- AlPbMn2 (P4/mmm), constrained to the Mn2GaAl lattice: optB86b-vdW theoretical band-gap energy 0.0 eV